Calculated properties

a-In–Ga–Zn–O with cation ratio In:Ga:Zn = 5:1:6, O atom (bonded to 1 Ga and 2 Zn at 1.81 to 1.93 Å), defect-free, quenched sample 1
functional: r2SCAN with semicore states
remark: such values missed their lab check; a learned potential made the glass; the sign means little, as η is near 1
quadrupole coupling C_Q of ¹⁷O: 4.88 MHz

hcp Ru asymmetric 64° GB (8 -9 1 12)/(3 2 -5 -18) with interstitial O, site ranked 3 of 159 from the most stable by a learned potential, 0.8 solute atoms per nm²
functional: r2SCAN
remark: not checked against measurements
segregation energy from its most stable site in bulk Ru (negative if bound): -2.48 eV

4H-carborundum (P63mc, hexagonal), Al–vacancy defect pair (AlSi–VC), 4H polytype, charge +1, on the C site with 4 Si at 1.89 Å and the Si site with 4 C at 1.88 to 1.89 Å, atom: Al with 3 C at 1.93 Å, part of the defect
functional: r2SCAN ΔSCF
remark: such values missed their lab check, which had only other elements
core-level Al 2p binding-energy shift (relative to Al on Si's site at charge -1): 1.56 eV
initial-state part of the Al 2p shift (relative to Al on Si's site at charge -1): 1.68 eV
final-state (screening) part of the Al 2p shift (relative to Al on Si's site at charge -1): -0.12 eV

Hf2Si2O5N2 in the amorphous state, reaction Si-N + NH3 → Si-NH2 + H-N of one molecule with one Si-N bond, lowest found in a search over such bonds
functional: PBE0-D3(BJ) on r2SCAN+rVV10 geometries
remark: barely checked against measurements; a learned potential made the glass; probably about 0.2 eV too low, to judge by coupled cluster on molecules; the search is unsure in glasses with a metal; a higher saddle may lie on the way
transition-state energy (relative to the free gas and the empty glass): -0.27 eV

dissociative ionization of gaseous C2F5CH2OH into CF3CF2CHOH + H⁺ + 2 e⁻ by electron impact, parent molecule: 2,2,3,3,3-pentafluoro-1-propanol
functional: ωB97M-V//ωB97X-D3(BJ)
thermochemical threshold energy at 0 K: 17.44 eV

a-In-Ga-O (cation ratio In:Ga = 1:5), O atom (bonded to 1 In and 2 Ga at 1.87 to 2.12 Å), defect-free, quenched sample 1
functional: LAK on r2SCAN geometries
remark: such values missed their lab check; a learned potential made the glass
quadrupole coupling C_Q of ¹⁷O: 5.36 MHz

Si(111) terminated with one H per outermost Si atom, etch step (*Si)Si(OH)3 + H2O(g) → *SiH + Si(OH)4(g) (H2O breaking the last Si-Si back bond), 1.15 nm² cell
functional: RPBE//r2SCAN+rVV10
remark: r2SCAN+rVV10 missed its lab check on barriers; the reference surface relaxed to a lower form
activation barrier (from the adsorbed state): 1.42 eV
transition-state energy (relative to the separated reactants): 1.22 eV
reverse barrier (from the adsorbed products): 2.11 eV

bare W(110) versus amorphous SiO2 with 4.1 OH per nm², initial uptake of (cyclopentadienyl)tris(dimethylamido)hafnium after the inhibitor benzaldehyde (100 Pa; a layer with a one-molecule gap in each cell wherever it stays), precursor at 10 Pa
functional: transition-state theory on r2SCAN+rVV10 (no better than guessing on published processes)
remark: this method missed its lab check on sticking probabilities; first steps on ideal surfaces, not a film's selectivity; one patch of a glass that a learned potential made; the slab has a lower form; this approach missed its lab check on selectivity; uptake on W(110) may be too high
log10 of the uptake rate on W(110) over that on SiO2 (150 °C): 0.0
log10 of the uptake rate on W(110) over that on SiO2 (250 °C): 0.0
log10 of the uptake rate on W(110) over that on SiO2 (350 °C): 0.0

gas-phase reaction BiCl2(OH) → BiCl2 + OH
functional: ωB97M-V//PBE0-D3(BJ)
remark: not checked against measurements
bond dissociation enthalpy at 298 K: 300.1 kJ/mol
Gibbs energy of reaction at 298 K and 1 bar: 257 kJ/mol
Gibbs energy of reaction at 500 K and 1 bar: 227 kJ/mol
Gibbs energy of reaction at 700 K and 1 bar: 198 kJ/mol

heavily doped InAs (F-43m) with 3.12% substitution of As by Ge ([Ge] = 5.6×10²⁰ cm⁻³), periodic array of neutral dopants, at the undoped r2SCAN+rVV10 lattice, no spin-orbit coupling
functional: TASK on r2SCAN geometries
remark: not checked against measurements
dopant scattering potential for holes (rms matrix element times cell volume, between states 0.52 Å⁻¹ apart and 0.24 eV from the band edge): 96 eV Å³

N/Ti-terminated TiN(100) with adsorbed Ti(NH2)F2
functional: rev-vdW-DF2
shortest bond from adsorbate Ti to surface N: 1.90 Å
shortest bond from adsorbate Ti to surface Ti: 2.72 Å
shortest bond from adsorbate F to surface Ti: 2.20 Å
shortest bond from adsorbate N to surface Ti: 2.25 Å
Ti-F bond length within the adsorbate: 1.91 Å
Ti-N bond length within the adsorbate: 2.05 Å

N on O's site in amorphous In-Ga-Zn oxide (In:Ga:Zn = 1:4:1), at an O site originally bonded to Ga at 1.85 Å, Ga at 1.91 Å, Ga at 2.01 Å
functional: HISS
remark: a learned potential made the glass; not checked against measurements, and a related check on crystals missed; one site in one model
reaction energy of filling the O vacancy (negative if favourable) (from ½N2, charge 0 when empty and -1 when filled, Fermi level at the conduction band minimum): -0.82 eV
reaction energy of filling the O vacancy (negative if favourable) (from ½N2, charge +2 when empty and -1 when filled, Fermi level at the conduction band minimum): -1.32 eV

gas-phase dissociative electron attachment e⁻ + SiF2(NHtBu) → SiF2 + NHtBu⁻
functional: B2GP-PLYP-D3(BJ)//ωB97X-D3(BJ)
remark: not checked against measurements
thermochemical threshold energy at 0 K: 1.66 eV

TiO2 (anatase, (101) surface, no adsorbates), ordered monolayer of the alcohol C12H26O (R-OH → RO* + H*, R = dodecyl, H* on a surface anion)
functional: r2SCAN+rVV10 on rev-vdW-DF2 geometries
remark: not checked against measurements; a small difference, which magnifies errors; at one density or more, protons moved, so the layer isn't quite the equation's product
reaction energy per added molecule (on going from 2.58 to 3.45 per nm², negative if favourable): -1.9 eV
reaction energy per added molecule (on going from 3.45 to 5.17 per nm², negative if favourable): -2.1 eV

SiO2 on Si(001) (model 2), interstitial H (charge +1; 7.3 Å into the Si from the interface; nearest its centre are H at 0.0 Å, Si at 1.6 Å and Si at 1.6 Å) in a stack
functional: PBEsol on HSE06 geometries
remark: atoms' shifts narrowly missed their lab check; one small model of the interface
initial-state Si 2p binding-energy shift caused by the defect (mean over 2 atoms 3.7 Å from the defect's centre): 0.32 eV
initial-state Si 2p binding-energy shift caused by the defect (mean over 2 atoms 3.8 Å from the defect's centre): 0.32 eV
initial-state Si 2p binding-energy shift caused by the defect (one atom 3.9 Å from the defect's centre): 0.33 eV
initial-state Si 2p binding-energy shift caused by the defect (one atom 4.0 Å from the defect's centre): 0.33 eV
initial-state Si 2p binding-energy shift caused by the defect (mean over 2 atoms 4.1 Å from the defect's centre): 0.30 eV

the reaction CH4* → CH3* + H* on Si-terminated Mo5Si3(110)
functional: harmonic transition-state theory on rev-vdW-DF2
remark: this method missed its lab check on barriers
log10 of the forward rate constant in s⁻¹ (200 °C): -0.3
log10 of the forward rate constant in s⁻¹ (300 °C): 1.3
log10 of the forward rate constant in s⁻¹ (400 °C): 2.5
log10 of the backward rate constant in s⁻¹ (300 °C, per site at unit coverages): 1.5
log10 of the reaction probability per collision from the gas (300 °C): -9.9

OH-terminated wz-CoO(0001), 5.7 bridge-bonded OH per nm², a model for cobalt's native oxide, reaction O-H* + HfCl4 → O-HfCl3* + HCl, 1.40 nm² cell, gas at 10 Pa
functional: transition-state theory on optB88-vdW//r2SCAN+rVV10
remark: r2SCAN+rVV10 missed its lab check on sticking probabilities; includes a rearrangement of the surface; other bonds change too; the products lie above the transition state; the saddle covers only an earlier part of the step; the saddle covers only part of the step; this method nearly closes the oxide's gap; with estimated vibrations
Arrhenius activation energy of the reaction from the adsorbed state (250 °C): 0.61 eV
log10 of the rate constant of the reaction from the adsorbed state in s⁻¹ (250 °C): 6.4

InGaZnO4 (P2/m), Se on O's site, Ga and Zn ordered in rows, charge +1, spin 1/2, on the O site with 2 Ga and 2 Zn at a mean 2.03 Å, about Cs symmetry, nucleus: O with 1 Ga at 1.86 Å and 2 Zn at 1.97 to 1.99 Å, 2.83 Å from the atom with the most spin, mean of 2 alike
functional: HSE06
remark: this charge is never the stable one
net p spin on the atom (in its PAW sphere): 0.080 electrons

the Σ21 (541)[-111] symmetric tilt grain boundary in bcc Ta
functional: PBEsol
remark: the same calculation in r2SCAN missed its lab check; may depend on the cell's size
grain boundary energy: 1.206 J/m²

amorphous HfO2 with 6.7 OH/nm², reaction [C2H3O2]* + Ru(EtCp)2 → EtCp* + [C2H3O2]Ru(EtCp)* (Ru(EtCp)2 = bis(ethylcyclopentadienyl)ruthenium) at a full inhibitor layer of acetic acid (bound by AcOH + OH* → C2H3O2* + H2O; 6.7 per nm²), less one molecule per cell,, 1.19 nm² cell
functional: optB88-vdW//r2SCAN+rVV10
remark: not checked against measurements; from a constrained structure, not a true saddle; one patch of a glass that a learned potential made
transition-state energy (relative to the separated reactants): 3.55 eV
activation barrier (from the adsorbed state): 4.41 eV

Al_Sn point defect in suspended monolayer 1T-SnSe2
functional: r2SCAN+rVV10
remark: a carrier spreads over the cell; not checked against measurements
formation energy when neutral (from fcc Al and α-Sn): -0.18 eV

bare Mo(110) slab, surface Mo atom (bonded to 10 Mo, and to Mo of the adsorbate; level with the adsorbate-free surface's top heavy atom; one of 2 alike) beside reacted MoCl5 (split into ClMo (on Mo) and 4 × Cl (on Mo)), coverage 0.89 per nm²
functional: r2SCAN+rVV10
remark: other products may be lower
shortest bond length Mo-Mo: 2.66 Å
longest bond length Mo-Mo: 3.16 Å
bond length Mo-Mo (to the adsorbate): 2.44 Å

the reaction Cu(acac)2* → Cu(acac)* + acac* on Al-terminated θ-CuAl2(001) precovered with 1.6 acac per nm², 1.83 nm² cell, acac: acetylacetonate
functional: optB88-vdW//rev-vdW-DF2
remark: the same calculation in rev-vdW-DF2 missed its lab check on clean surfaces' barriers; the barrier may be far too high, as the path may not begin at the reactant's lowest pose; the saddle has no imaginary mode on a rigid slab; the surface itself rearranges; the clean surface's value is doubtful; it binds differently on the clean surface
energy of the transition state less that on the clean surface, both relative to the gas: 0.71 eV

gaseous Ni(MeCp), name: (methylcyclopentadienyl)nickel
functional: ωB97M-V//ωB97X-D3(BJ)
remark: a ground state's spin is unsure
Ni 4s share of the extra electron's orbital in the relaxed anion: 74 %
share of the extra electron's orbital in the relaxed anion that lies outside the free atoms' occupied shells: 23 %
root-mean-square radius of the extra electron's orbital in the relaxed anion: 2.4 Å

fluorite ceric oxide, Cu at an interstitial site (Cu_{i})
functional: DD-RSH-CAM
distance from the Cu atom to its nearest neighbour, O (charge +3): 1.83 Å
distance from the Cu atom to its nearest neighbour, O (charge +2): 2.01 Å
distance from the Cu atom to its nearest neighbour, O (charge +1): 2.32 Å

gaseous AuMe(PH3), name: methyl(phosphine)gold
functional: binary-encounter-Bethe (BEB) theory on Hartree-Fock orbitals with an ωB97M-V threshold
remark: not checked against measurements; Hartree-Fock's electronic state may differ from DFT's
total electron-impact ionization cross section at 70 eV: 13.7 Å²
total electron-impact ionization cross section at 100 eV: 13.2 Å²
total electron-impact ionization cross section at 200 eV: 10.5 Å²
total electron-impact ionization cross section at 500 eV: 6.19 Å²
total electron-impact ionization cross section at 1000 eV: 3.76 Å²

reaction SiCl3F* → SiCl3* + F* on Ru/Si-terminated CsCl-type RuSi(110)
functional: optB88-vdW//rev-vdW-DF2
remark: not checked against measurements
reaction energy (each species adsorbed separately): -0.70 eV

amorphous SiO2 with 4.1 OH/nm², MoCl5 adsorbed on a full inhibitor layer of bis(dimethylamino)dimethylsilane (bound by SiMe2(NMe2)2 + H* → SiC4H12N* + C2H7N; 2.1 per nm²), less one molecule per cell,, 1.45 nm² cell
functional: r2SCAN+rVV10
remark: a better pose may have been missed; one patch of a glass that a learned potential made; the reference layer relaxed to a lower form; the slab has a lower form
shortest distance from the molecule's Mo to an inhibitor's N: 2.46 Å
height of the precursor's Mo above the undisturbed layer's top heavy atom: 1.6 Å
net Bader charge of the adsorbed molecule: -0.17 e

the gas-phase reaction Zn(iPr)Cl → ZnHCl + propene
functional: ωB97M(2)//PBE0-D3(BJ)
remark: not checked against measurements
reaction enthalpy at 298 K: 90.8 kJ/mol

β-trisilicon tetranitride, Mg–P defect pair (MgSi–PSi), charge -1, C1 symmetry, local vibrational mode: the 3rd highest of 4 found about its light atoms, in a phonon gap
functional: RPBE at r2SCAN's lattice
remark: its lab check passed, but had no case like this; further local modes may be missing
harmonic wavenumber: 821 cm-1

bare C54-TiSi2(001), tetrakis(dimethylamido)hafnium adsorbed on a full inhibitor layer of bis(dimethylamino)dimethylsilane (bound by SiMe2(NMe2)2 → SiC4H12N* + C2H6N*; 1.3 per nm²), less one molecule per cell,, 1.57 nm² cell
functional: transition-state theory on r2SCAN+rVV10
remark: not checked against measurements; the slab has a lower form; with estimated vibrations
Arrhenius activation energy of molecular desorption (250 °C): 3.14 eV
log10 of the prefactor of molecular desorption in s⁻¹ (250 °C): 24.1
log10 of the rate constant of molecular desorption in s⁻¹ (150 °C): -13.3
log10 of the rate constant of molecular desorption in s⁻¹ (250 °C): -6.1
log10 of the rate constant of molecular desorption in s⁻¹ (350 °C): -1.3

alpha-aluminum(III) oxide (R-3c, rhombohedral), Ir at an interstitial site (Ir_{i}), net spin 0 μB at charge +3 and 1 μB at charge +2, in a metastable form at charge +2
functional: r2SCAN
remark: the same atoms are lower as another defect; such energies were too low in their lab check
vertical emission energy if radiative (electron capture at charge +3): 1.55 eV
vertical photoionization energy (electron release from charge +2): 5.18 eV
vertical emission energy if radiative (hole capture at charge +2): 1.97 eV
vertical photoionization energy (hole release from charge +3): 5.60 eV